Computed values

[r2SCAN meta-GGA] CrZn₄ (space group I4/m, #87), (110) surface, 4.2 Å film: electron work function = 4.08 eV